quartz (SiO2) in P3221, C–Li defect pair (C_O–Li_i), total magnetic moment 1 μB for q = 0 and 0 μB for q = -1 by r²SCAN => total mass-weighted distortion ΔQ (0/-1) 1.87 amu^½ Å, maximum ionic displacement between the 0 and -1 charge states 0.13 Å
2H-AlN, Pd dopant on an Al site (PdAl), total magnetic moment 2 μB for q = -1 and 1 μB for q = -2 by HSE => total mass-weighted distortion ΔQ (-1/-2) 1.44 amu^½ Å, maximum ionic displacement between the -1 and -2 charge states 0.11 Å
diamond cubic Si, N–Pt defect pair (NSi–PtSi), total magnetic moment 0 μB for q = +1 and 1 μB for q = 0 by HSE (remark: one charge is never the lowest (negative U)) => total mass-weighted distortion ΔQ (+1/0) 1.43 amu^½ Å, maximum ionic displacement between the +1 and 0 charge states 0.09 Å
α-Al2O3 in R-3c, Re on Al's site, net spin 1 μB at charge -1 and 0 μB at charge -2 by HISS => total mass-weighted distortion ΔQ (-1/-2) 1.63 amu^½ Å, maximum ionic displacement between the -1 and -2 charge states 0.12 Å
4H-SiC in P63mc, vacancy–H defect pair (V_Si–H_i), Si(h) site, total magnetization 2 μ_B (q = -1) and 1 μ_B (q = -2), metastable structure at q = -2 by r²SCAN (remark: the spin is unsure) => total mass-weighted distortion ΔQ (-1/-2) 0.76 amu^½ Å, maximum ionic displacement between the -1 and -2 charge states 0.06 Å
β-Si3N4, Al–H defect pair (Al_Si–H_i), spin state with total moment 0 μB for defect charge 0 and 1 μB for defect charge -1, metastable form of the defect at charge -1 by HISS (remark: one charge is never the lowest (negative U)) => total mass-weighted distortion ΔQ (0/-1) 2.03 amu^½ Å, maximum ionic displacement between the 0 and -1 charge states 0.19 Å
monoclinic HfO2 in P21/c, C–vacancy defect pair (CO–VO), 4-fold Hf-coordinated O site (mean distance 2.20 Å) and 3-fold Hf-coordinated O site (mean distance 2.08 Å), total magnetic moment 0 μB for q = 0 and 1 μB for q = -1 by r²SCAN => total mass-weighted distortion ΔQ (0/-1) 3.29 amu^½ Å, maximum ionic displacement between the 0 and -1 charge states 0.16 Å